Calculated properties

| Compound | Space group | Case | Functional | Remark | Result |
|---|---|---|---|---|---|
| Zr(cyclo[CCHCHCHCH]) adsorbed on Al-terminated D023-ZrAl3(110) | - | - | RPBE//rev-vdW-DF2 | the same calculation in rev-vdW-DF2 missed its lab check | formation energy relative to Zr(s), CH₄(g) and H₂(g) 5.38 eV |
| In-Ga-O in the amorphous phase (In:Ga at. ratio 1:5) | - | O atom (bonded to 3 Ga; to 1 In and 3 Ga without the defect; 3.93 Å from the defect) at an O vacancy (charge +2; the missing O was bonded to 1 In and 2 Ga; nearest metals Ga at 2.5 Å, In at 2.7 Å, In at 3.4 Å, Ga at 3.6 Å and Ga at 3.7 Å) | r2SCAN | not checked against measurements; a learned potential made the glass; includes a lasting rearrangement of the glass; without the cell's charged background, about 0.2 eV higher per unit of positive charge; with the core hole its sign may differ | initial-state O 1s binding energy relative to the average for oxygen in the defect-free film -0.02 eV; initial-state O 1s core-level shift (CLS) from the same atom's binding energy in the pristine structure -0.36 eV |
| bare Ta(110) | - | C atom (in C8H13Pt; bonded to 3 C) of reacted Pt(MeCp)Me3 (split into C8H13Pt (on Ta) and CH3 (on Ta)), coverage 0.81 per nm² | r²SCAN on r²SCAN+rVV10 geometries | other products may be lower | net Bader charge of the carbon atom in the ground state -0.11 e; Bader charge of C with the core hole (hole charge included) -1.21 e; Bader electrons gained by the adsorbate upon core-hole creation (overestimates the charge transfer) 0.79 |
| the gas-phase dissociation PtCpMe3 → PtCpMe2 + CH3 | - | - | ωB97M-V//ωB97X-D3(BJ) | not checked against measurements | bond cleavage energy at 0 K 2.21 eV |
| AlN | F-43m | in tension along [100], other stresses relaxed | PBEsol | - | true stress at 1% tensile strain 1.82 GPa; true stress at 2.5% tensile strain 4.80 GPa; true stress at 5% tensile strain 10.4 GPa; true stress at 7.5% tensile strain 16.7 GPa; true stress at 10% tensile strain 23.5 GPa; true stress at 12.5% tensile strain 30.6 GPa |
| amorphous In-Ga-Zn oxide (In:Ga:Zn = 4:1:1) | - | O atom (bonded to 4 In at 2.08 to 2.21 Å), defect-free, quenched sample 7 | HSE06 on r²SCAN geometries | such values missed their lab check; a learned potential made the glass | ¹⁷O quadrupole coupling constant (C_Q) -2.10 MHz |
| gaseous PbO2 | - | name: lead dioxide | binary-encounter-Bethe (BEB) theory on G0W0 levels//ωB97X-D3(BJ) | this method missed its lab check; too low, as an outer core shell is left out | maximum total electron-impact ionization cross section 7.29 Å² |
| Ga3AlP4 | P-43m | C on Al's site, an ordered alloy | r²SCAN with HSE06 band edges | a charge may not be stable; this method missed its lab check | E(1+/0) - E_VBM 1.43 eV; donor ionization energy (1+/0) 0.86 eV; acceptor ionization energy (0/1-) 1.54 eV; E_CBM - E(0/1-) 0.75 eV |
| Si2H6 adsorbed on Si-terminated tetragonal MoSi2(112) precovered with 3.6 (Cp) per nm² | - | supercell area of 1.65 nm² | r²SCAN+rVV10//rev-vdW-DF2 | the same calculation in rev-vdW-DF2 missed its lab check on clean surfaces; the search may have missed a lower arrangement of the layer; the clean surface's cell may differ in width | shift in adsorption energy vs. the clean surface (positive if weaker) 0.04 eV |
| Mo(N(CH₃)₂)4 + CH₃ → Mo(CH₃NCH₂)(N(CH₃)₂)3 + CH₄ (gas-phase abstraction) | - | - | ωB97M-V//ωB97X-D3(BJ) | this method missed its lab check on activation energies | enthalpy of activation at 298 K (doublet pathway, from separated reactants) 3.6 kJ mol⁻¹ |
| gas-phase reaction BBr₃ + H₂O₂ → BBr₂OOH + HBr | - | - | CCSD(T)//ωB97X-D3(BJ) | - | Δ_rH(298 K) -58.4 kJ mol⁻¹ |
| amorphous indium gallium zinc oxide with an atomic ratio of In:Ga:Zn = 3:1:1 | - | Zn atom (bonded to 4 O; 3.66 Å from the defect) at interstitial H (charge -1; as H on metal; nearest metals Zn at 1.6 Å, In at 2.3 Å, In at 2.6 Å, Zn at 3.7 Å and Ga at 3.7 Å) | LAK on r²SCAN geometries | such values missed their lab check; a learned potential made the glass; usually not the lowest form at this charge; includes a lasting rearrangement of the glass | ⁶⁷Zn quadrupole coupling C_Q (eQV_zz/h) -31.5 MHz |